Computed values

the sublimation Os3(CO)12(s) → Os3(CO)12(g), molecular crystal, space group P21/c, 4 formula units per primitive cell by rev-vdW-DF2 (remark: this method missed its lab check on differences between like compounds; this functional's sublimation energies depend on the pseudopotentials) => static sublimation energy (no vibrations) 118.2 kJ/mol, sublimation enthalpy at 298 K 112.5 kJ/mol, energy to separate the crystal into unrelaxed molecules 126.8 kJ/mol, energy change of a free molecule on relaxing from its shape in the crystal -8.6 kJ/mol
sublimation 1/2 In2(mmp)2(Me)4(s) → InC7H17O2(g), molecular crystal in the P21/c structure, primitive cell of 2 formula units by r²SCAN+rVV10//rev-vdW-DF2 (remark: the same calculation in rev-vdW-DF2 missed its lab check on differences between like compounds) => static sublimation energy (no vibrations) 156.3 kJ/mol, sublimation enthalpy at 298 K (estimated as the static energy minus 2RT) 151.3 kJ/mol